First-principles data

(100) tetragonal Li₃Cl₂I surface in I4/mmm, No. 139, t_film = 5.8 Å
functional: GGA-PBEsol
remark: doubtful: the cell's symmetry or starting geometry may have kept it from a lower structure
ionization potential: 4.70 eV

(001) cotunnite-type barium hydride surface, t_film = 3.9 Å
functional: GGA-PBEsol
ionization potential: 3.72 eV

(0001) A-type lanthanum oxide surface, t_film = 18.6 Å
functional: PBEsol0
ionization potential: 6.89 eV

(010) monoclinic InGaN₂ surface in Cm, No. 8, t_film = 8.5 Å
functional: GGA-PBE
ionization potential: 5.45 eV

monoclinic Ga2S3 in Cc, (010) surface, 9.6 Å film
functional: GGA-PBEsol
ionization potential: 6.22 eV

(010) monoclinic AlBN₂ surface in Cm, No. 8, t_film = 4.0 Å
functional: HSE06@PBE
ionization potential: 5.70 eV

Ga4Te2SeS in Cm, sheet, 1 layer
functional: LDA
ionization potential: 5.73 eV

(11-20) trigonal CdZnSSe surface in P3m1, No. 156, t_film = 8.2 Å
functional: HSE06@PBE
ionization potential: 6.51 eV